DFT results

We ran ωB97X-D3(BJ) on gaseous MgCp2(NH3) (name: amminebis(cyclopentadienyl)magnesium) and found that its Hirshfeld charge q(Mg) is 0.48 e, its least positive Hirshfeld charge on one cyclopentadienyl ligand is -0.34 e, its most positive Hirshfeld charge on one cyclopentadienyl ligand is -0.33 e and its Hirshfeld ligand charge q(NH₃) is 0.20 e.
We ran ωB97X-D3(BJ) on gaseous MgCpCl⁺ (doublet, cation of: chloro(cyclopentadienyl)magnesium) and found that its Hirshfeld charge q(Mg) is 0.71 e, its total Hirshfeld charge of the cyclopentadienyl group is 0.59 e, its Hirshfeld charge q(Cl) is -0.29 e, its net Hirshfeld spin population at the Mg site is 0.06, its Cp spin population (Hirshfeld) is 0.93 and its net Hirshfeld spin population at the Cl site is 0.01.